Benchmark for PdNiF6 (R-3)

### Lattice constant c
| source | value | notes |
|---|---|---|
| r2SCAN | 13.5 Å | calculated |
| HSE06 | 13.49 Å | calculated |
| measured | 13.7 Å | LiSbF6 type |

### Curie temperature
| source | value | notes |
|---|---|---|
| HSE06 fit to orders, Monte Carlo, by the fit to orders in HSE06 | 8 K | calculated |
| r2SCAN+U fit to orders, Monte Carlo | 12 K | calculated |
| r2SCAN+U | 12 K | calculated |
| measured | 6 K | - |